## ordered Hg0.5Zn0.5Te [Pmn21]
r2SCAN+rVV10 results
remark: without LO-TO splitting
top zone-centre optical mode: 180 cm^-1